Computed values

Compound	Space group	System	Theory	Remark	Result	observed
InAl2As3	I-4m2	-	DFT (PBE)	doubtful: it includes the strain energy of another functional's geometry	formation energy per atom -0.39 eV/atom	-
tetragonal TaRhRu2	#123	-	DFT (PBEsol)	-	N(E) within ~0.2 eV of EF 0.952 states/eV per atom; average band velocity magnitude at EF 4.708 10⁵ m/s; direction-averaged Drude plasma frequency 7.080 eV; bare in-plane plasma frequency ωp,ab 7.081 eV; c-axis Drude plasma frequency 7.079 eV; direction-averaged ρλ 5.804 10⁻¹⁶ Ω m²	-
KLaHf2O6	I-42m	-	vdW-DF	-	V/N 14.3 A^3/atom	-
trigonal CoPt3Al6	#156	+2.4% biaxial strain in (0001), no Poisson relaxation	DFT (PBEsol)	-	N(E) within ~0.2 eV of EF 0.346 states/eV per atom; E_strain 18.77 meV atom⁻¹; average in-plane stress (tensile positive) 7.745 GPa	-
orthorhombic PtNiAl2	#31	+1.5% biaxial strain in (100), no Poisson relaxation	DFT (PBE)	-	N(E) within ~0.2 eV of EF 0.372 states/eV per atom; E_strain 5.429 meV atom⁻¹; average in-plane stress (tensile positive) 4.064 GPa	-
hcp Al	#194	-	revPBE	-	bulk modulus B 77 GPa	Al (Fm-3m): bulk modulus = 72.2 GPa (isothermal)
hexagonal InP	#194	-	GFN1-xTB (tight binding)	-	bulk modulus B 91 GPa	InP (cubic, F-43m): bulk modulus = 71 GPa
monoclinic CoPtGeSi	#6	-	DFT (PBE)	-	formation energy per atom -0.47 eV/atom	-